| crystal | space group | system | method | result |
|---|---|---|---|---|
| monoclinic HfO2 | P21/c | C on O's site next to Ca on Hf's site, charge -1, spin 1/2, on the O site with 3 Hf at a mean 2.08 Å, about C1 symmetry, nucleus: Hf with 7 O at 2.04 to 2.23 Å, 3.11 Å from the atom with the most spin | HSE06 hybrid DFT | local spin population from Voronoi analysis 0.010 electrons; spin-up minus spin-down s occupation in the atom's PAW sphere 0.001 electrons; site-projected net spin of p character (PAW sphere) 0.001 electrons; Nd↑ − Nd↓ in the atom's PAW sphere 0.008 electrons |
| 4H-SiC | P63mc | Si on C's site next to vanadium (V, which isn't a vacancy) on Si's site, 4H polytype, charge 0, spin 1/2, on the quasi-cubic site of C and the quasi-cubic site of Si, about C1 symmetry, nucleus: V with 4 C at 1.90 to 2.40 Å and 2 Si at 2.28 to 2.61 Å, part of the defect and with the most spin | DD-PBE0 on HSE06 geometries | local spin population from Voronoi analysis 0.903 electrons |